According to r²SCAN, the (001) surface of La2MgCo in C2/m (ending in La over Mg) has an E_surf of 0.6 J/m². At the r2SCAN+rVV10 level, the (102) surface of CdZnSe2 in I-42d (ending in Se over Cd2Zn2Se2) shows an E_surf of 0.5 J/m². According to r²SCAN, the (100) surface plane of L21 Cu2MnAl (terminated by half a layer of Cu, with MnAl beneath) has an E_surf of 1.9 J/m². According to r²SCAN, the (100) surface of Cu2HgSnSe2S2 in C2 (ending in half a plane of Cu over SeS) has an E_surf of 0.3 J/m². According to r²SCAN, the (001) surface plane of CaRhSn2 in Cmcm (Sn-terminated, with CaRh beneath) has an E_surf of 1.0 J/m². According to r²SCAN, the (110) surface plane of A15 V3Si in Pm-3n (terminated by half a layer of V, with V and Si beneath) has an E_surf of 2.7 J/m². At the r²SCAN level, the (0001) surface plane of Sc2Al in P63/mmc (terminated by half a layer of Sc, with ScAl beneath) shows an E_surf of 1.6 J/m². According to r2SCAN+U, the (100) surface plane of CaMoSiO5 in C2/c (O-terminated, with O and CaMoSiO beneath) has an E_surf of 1.0 J/m². According to r²SCAN, the (11-20) surface plane of LaMo6Se8 in R-3 (terminated by half a layer of Se, with half a layer of Se and Mo beneath) has an E_surf of 0.5 J/m². At the r²SCAN level, the (100) surface plane of NiBi2 in C2/m (Bi-terminated, with Bi and Ni beneath) shows an E_surf of 0.2 J/m². At the r²SCAN level, the (001) surface plane of CaCuCrS3 in P21/m (S-terminated, with S and Cr beneath) shows an E_surf of 0.6 J/m². According to r²SCAN, the (010) surface plane of FeAs2 in Pnnm (As-terminated, with Fe beneath) has an E_surf of 1.4 J/m². At the r2SCAN+U level, the (100) surface plane of La5V2O12 in C2 (terminated by 2 La, with 4 O beneath) shows an E_surf of 1.2 J/m². According to r²SCAN, the (010) surface of Cu3AsS4 in Pmn21 (ending in Cu2S2 over CuAsS2) has an E_surf of 0.3 J/m². According to r²SCAN, the (100) surface plane of Hf4TiC5 in I4/m (terminated by half a layer of TiC, with HfC beneath) has an E_surf of 2.5 J/m². According to r²SCAN, the (110) surface plane of MgNi2Sb in Fm-3m (MgNi2Sb-terminated, with MgNi2Sb beneath) has an E_surf of 0.8 J/m². At the r²SCAN level, the (100) surface plane of MgVRhIr in P4mm (terminated by half a layer of RhIr, with MgV beneath) shows an E_surf of 2.3 J/m². At the r²SCAN level, the (10-10) surface plane of Gd3ZnAlS7 in P63 (terminated by half a layer of Zn, with S beneath) shows an E_surf of 0.6 J/m². According to r2SCAN+U, the (001) surface plane of CaCrF5 in C2/c (terminated by half a layer of CaF, with F beneath) has an E_surf of 0.9 J/m². According to r²SCAN, the (0001) surface plane of IrO3 in P6322 (terminated by half a layer of O, with Ir beneath) has an E_surf of 1.4 J/m². According to r²SCAN, the (001) surface plane of BiInO3 in Pnma (terminated by 2 O, with O beneath) has an E_surf of 0.9 J/m². According to r²SCAN, the (001) surface plane of Ga2SiSe in I-42d (terminated by half a layer of Ga, with SiSe beneath) has an E_surf of 1.0 J/m². According to r²SCAN, the (111) surface plane of LaPdSiN in P4/nmm (Si-terminated, with LaN beneath) has an E_surf of 1.1 J/m². At the r²SCAN level, the (001) surface plane of Tb2Ti2O5S2 in I4/mmm (S-terminated, with Tb beneath) shows an E_surf of 0.3 J/m². At the r²SCAN level, the (10-11) surface plane of Li2Pt in P6/mmm (Li-terminated, with Pt beneath) shows an E_surf of 1.1 J/m². According to r²SCAN, the (010) surface plane of Rb2Li2GeO4 in P-1 (Li-terminated, with Rb, O and O beneath) has an E_surf of 0.6 J/m². At the r²SCAN level, the (110) surface plane of HfTi4Bi4 in I4/m (Bi-terminated, with Ti beneath) shows an E_surf of 0.5 J/m². According to r²SCAN, the (112) surface plane of SrPd2P2 in I4/mmm (P-terminated, with SrPd2 beneath) has an E_surf of 0.7 J/m². At the r²SCAN level, the (311) surface plane of C15 GdRh2 (terminated by half a layer of Rh, with Gd beneath) shows an E_surf of 1.9 J/m². According to r2SCAN+rVV10, the (110) surface plane of CsP7 in Pbcm (terminated by 2 Cs, with P beneath) has an E_surf of 0.3 J/m². According to r²SCAN, the (010) surface of Sr6Ge5N2 in Pmmn (ending in Ge over Sr, Sr, Ge and N) has an E_surf of 0.8 J/m². At the r²SCAN level, the (20-1) surface plane of V6O13 in C2/m (terminated by half a layer of O, with V beneath) shows an E_surf of 0.9 J/m².